Simulation summary

15R-ZnS (No. 160), As substituting for S (site 1 of 5), 1 in 15
functional: DFT (PBEsol)
substitution energy E$_{sub}$: 2.60 eV

Sr$_{2}$Cu (No. 139), (101) facet, 11.0 Å film
functional: HISS
computed bandgap energy: 0.00 eV

Ag$_{2}$GeO$_{3}$ (No. 36)
functional: DFT (PBEsol)
computed bandgap energy: 0.00 eV
experiment: Ag2GeO3 (phase not stated): band gap = 1.8 eV

NdCuSi (No. 194)
functional: LDA (VWN)
density of states N(E) averaged over approximately E$_{F}$ ± 0.2 eV: 4.218 states/eV per atom
spin polarisation near the Fermi level: 92.32 %
highest spin magnetic moment among all atomic sites: 3.159 μ_B